First-principles data

We ran r2SCAN on Ac$_{6}$RbP$_{5}$Te$_{2}$ in R$\bar{3}$m, #166 and found that its formation energy per atom is -1.73 eV atom⁻¹.